According to DFT (PBEsol), Y2Sc4AlGaN8 in P1 has a hole effective mass (harmonic mean over directions) of 0.500 m_e and a mixing energy relative to YSc2AlN4 and YSc2GaN4 in the Cm structure of 0.836 meV per atom. According to DFT-LDA, an isolated sheet of SnGeS2 in Pmc2_1 (1-layer) (remark: doubtful) has a hole effective mass (harmonic mean over directions) of 0.806 m_e. At the DFT (PBE) level, MgZnGe2O6 in Cm (remark: doubtful) shows a hole effective mass (harmonic mean over directions) of 1.975 m_e. According to DFT (PBE), Ag2TaNbO6 in C2 has a hole effective mass (harmonic mean over directions) of 1.421 m_e. At the DFT (r2SCAN) level, CaPbZr2O6 in Pmm2 (remark: doubtful) shows a hole effective mass (harmonic mean over directions) of 2.463 m_e. According to DFT (PBE), an isolated sheet of HfSSe in P3m1 (5L) has a hole effective mass (harmonic mean over directions) of 0.214 m_e. According to DFT (PBEsol), LiAl5O8 in Pmna (remark: doubtful) has a hole effective mass (harmonic mean over directions) of 1.977 m_e. At the GLLB-SC level, BaSbCl in Cc shows a hole effective mass (harmonic mean over directions) of 0.832 m_e. At the optB88-vdW level, Cd3F2Cl4 in I4/mmm shows a hole effective mass (harmonic mean over directions) of 0.860 m_e. According to PBEsol+D3, In3AlGa2N6 in Cm has a hole effective mass (harmonic mean over directions) of 0.210 m_e and a mixing energy relative to InGaN2 and InAlN2 in the R3m structure of -0.784 meV per atom. According to DFT (PBE), NaLiS2 in C2/m (remark: doubtful) has a hole effective mass (harmonic mean over directions) of 1.319 m_e. At the DFT (PBE) level, ScInGaN3 in P3m1 shows a hole effective mass (harmonic mean over directions) of 0.649 m_e.